DFT results

crystal & space group & functional & E_form [eV atom⁻¹] \\
\hline
V2RhPd5 & Pbam, orthorhombic & r2SCAN & -0.27 \\
InAl2N3 & Cc & r2SCAN & -1.07 \\
KGdMnTe3 & Cmcm, orthorhombic & r2SCAN+rVV10 & -1.28 \\
Sc5Co4Al & P4/mmm, tetragonal & r2SCAN & -0.35 \\
Hg2B12H12 & P2_1/c, monoclinic & r2SCAN & -0.14 \\
Mg5Au4Ge & P4/mmm & r2SCAN & -0.49 \\
Ba2PtSbN & P4/mmm, tetragonal & r2SCAN+rVV10 & -0.94 \\
Ge2VO6 & P2_1/c, monoclinic & r2SCAN+U & -2.01 \\
CePm2Sm3N6 & C2/m, monoclinic & r2SCAN & -1.72 \\
CrRhO4 & P21/c & r2SCAN+U & -1.57 \\
Li2Sr4Si4ON8 & P4/mnc, tetragonal & r2SCAN & -1.52 \\
C18H12N2O2 & P-1, triclinic & r2SCAN+rVV10 & -0.10 \\